{"formula": "Sr₃Pd₃Si", "sg": "P-1", "case": "neutral Pd monovacancy (next to 2 Pd), 28-atom host supercell, chemical potentials taken from the elemental phases", "xc": "HSE06", "remark": "doubtful: it includes the strain energy of another functional's geometry", "formation energy [eV]": 1.51}